a-HfSiO4, one Kr atom, at one cell's bottleneck, in a ring of 1 Hf, 5 Si and 6 O atoms, centred 1.86 Å from the nearest atom of the undisturbed glass, closest contact Kr to O 2.58 Å, at the transition state; r²SCAN+rVV10 (remark: a learned potential made the glass); net atomic charge on Kr (Bader): 0.01 e; maximum displacement magnitude among the glass matrix atoms: 0.75 Å; strain energy E_strain of the host glass: 1.56 eV
Si36N22C28H54 model of a-SiCN:H at 39 at% H, one Kr atom, at one cell's bottleneck, centred 1.09 Å from the nearest atom of the undisturbed glass, closest contact Kr to H 2.51 Å, at the transition state; r²SCAN+rVV10 (remark: the glass is a bond-switching model); net atomic charge on Kr (Bader): 0.00 e; maximum displacement magnitude among the glass matrix atoms: 1.75 Å; strain energy E_strain of the host glass: 0.57 eV
organosilicate glass (SiCOH) with CH3/Si = 2/3 (Si27C18O45H54 model), one Kr atom, at one cell's lowest site, centred 2.77 Å from the nearest atom of the undisturbed glass, closest contact Kr to H 2.90 Å, at rest; r²SCAN+rVV10 (remark: the glass is a bond-switching model); net atomic charge on Kr (Bader): 0.01 e; maximum displacement magnitude among the glass matrix atoms: 0.20 Å; strain energy E_strain of the host glass: 0.01 eV
a-Si3N4, one Kr atom, at one cell's bottleneck, in a ring of 5 Si and 5 N atoms, centred 1.04 Å from the nearest atom of the undisturbed glass, closest contact Kr to Si 2.20 Å, at the transition state; r²SCAN+rVV10 (remark: a learned potential made the glass; bonds of the glass change); net atomic charge on Kr (Bader): -0.07 e; maximum displacement magnitude among the glass matrix atoms: 1.56 Å; strain energy E_strain of the host glass: 3.06 eV; host distortion energy retained after the gas is removed: 0.40 eV